Simulation summary

DD-RSH-CAM gives Bi-site Sn (Sn_{Bi}) in Bi2BaO4 (C2/m, no. 12) (Wyckoff 4i, at 0.43 0 0.74 in direct coordinates) a (+1/-1) thermodynamic transition level above the valence band edge of 2.82 eV and a (+1/-1) thermodynamic transition level below the conduction band edge of 1.72 eV.
r²SCAN with HSE06 band edges gives Zn-site Ni (Ni_{Zn}) in Zn3TeS2 (Cc, no. 9) (Wyck. 4a, frac. coords. 0.04 0.4 0.03) a no-phonon line energy for hole trapping by the defect in charge state -1 of 1.70 eV, a reorganization energy for hole capture by the q = -1 defect of 0.20 eV, an average phonon energy for hole capture in charge state -1 of 24 meV, a lower bound on the Huang–Rhys factor S for hole capture in charge state -1 of 8.4, a classical activation barrier to radiationless hole capture at a centre of charge -1 of 2.81 eV and a vertical emission energy for radiative hole capture by the -1 state of 1.50 eV.